## ordered Cd0.5Hg0.5S (P-4m2, #115), 3 + 3 superlattice
PET-MAD-S 1.6 (machine-learned potential) results
mean lattice thermal conductivity at 300 K: 0.953 W/(m K)
lattice thermal conductivity across the c axis at 300 K: 1.123 W/(m K)
lattice thermal conductivity along the c axis at 300 K: 0.611 W/(m K)
mean lattice thermal conductivity at 300 K with a single isotope of each element: 0.963 W/(m K)

## In2GaP2Sb (I-4m2), at 1 GPa
PET-OMat-S (machine-learned potential) results
mean lattice thermal conductivity at 300 K: 8.604 W/(m K)
lattice thermal conductivity across the c axis at 300 K: 10.29 W/(m K)
mean lattice thermal conductivity at 300 K with a single isotope of each element: 8.677 W/(m K)

## AlTe (R3m)
PET-OMat-S+D3(BJ) (machine-learned potential) results
mean lattice thermal conductivity at 300 K: 8.878 W/(m K)
lattice thermal conductivity across the c axis at 300 K: 12.79 W/(m K)
lattice thermal conductivity along the c axis at 300 K: 1.062 W/(m K)
mean lattice thermal conductivity at 300 K with a single isotope of each element: 9.429 W/(m K)

## AlB2P2As (I-4m2, #119), +3% biaxial strain in the (100) plane
PET-OMat-S (machine-learned potential) results
mean lattice thermal conductivity at 300 K: 84.48 W/(m K)
lattice thermal conductivity across the c axis at 300 K: 100.7 W/(m K)
mean lattice thermal conductivity at 300 K with a single isotope of each element: 86.06 W/(m K)

## SnCaTe2 (R-3m, #166)
PET-OMat-S (machine-learned potential) results
remark: doubtful
mean lattice thermal conductivity at 300 K: 1.880 W/(m K)
lattice thermal conductivity across the c axis at 300 K: 1.878 W/(m K)
lattice thermal conductivity along the c axis at 300 K: 1.884 W/(m K)
mean lattice thermal conductivity at 300 K with a single isotope of each element: 1.907 W/(m K)

## Cd3HgS3Se (P3m1)
PBEsol results
remark: doubtful
mean lattice thermal conductivity at 300 K: 3.010 W/(m K)
lattice thermal conductivity along the c axis at 300 K: 2.175 W/(m K)
mean lattice thermal conductivity at 300 K with a single isotope of each element: 3.063 W/(m K)

## Al8NP7 (P-4m2, #115), at 1.5 GPa
PET-MAD-S 1.6 (machine-learned potential) results
mean lattice thermal conductivity at 300 K: 61.70 W/(m K)
lattice thermal conductivity across the c axis at 300 K: 62.09 W/(m K)
lattice thermal conductivity along the c axis at 300 K: 60.92 W/(m K)
mean lattice thermal conductivity at 300 K with a single isotope of each element: 61.70 W/(m K)

## InBN2 (P-4m2, #115), -1.5% biaxial strain in the (110) plane
PET-MAD-S 1.6 (machine-learned potential) results
mean lattice thermal conductivity at 300 K: 32.14 W/(m K)
lattice thermal conductivity across the c axis at 300 K: 33.55 W/(m K)
lattice thermal conductivity along the c axis at 300 K: 29.34 W/(m K)
mean lattice thermal conductivity at 300 K with a single isotope of each element: 32.36 W/(m K)